According to HSE06 hybrid DFT, an extra H atom at the dangling bond of a Si atom bound to three C atoms in the vicinity of the Al2O3/4H-SiC(0001) interface (0.9 Å into the 4H-SiC from interface 1, the Si face, (0001), of 4H-SiC against Al2O3) (remark: one site in one model; a lower structure may be missing; this method missed its lab check) has a binding energy (positive if bound) relative to interstitial H 4.8 Å into the 4H-SiC (Fermi level at the VBM of 4H-SiC) of 0.40 eV, a binding energy (positive if bound) relative to interstitial H 4.8 Å into the 4H-SiC (Fermi level at mid-gap of 4H-SiC) of 3.54 eV and a binding energy (positive if bound) relative to interstitial H 4.8 Å into the 4H-SiC (Fermi level at the CBM of 4H-SiC) of 1.86 eV.